Computed values

At the r²SCAN+rVV10 level, cubic SnSrO3 shows a bulk modulus of 171 GPa.
According to r²SCAN, a neutral Mg vacancy in SrMg2Rh (space group Cmcm) has a change of the net moment by a vacancy of 0.00 μB.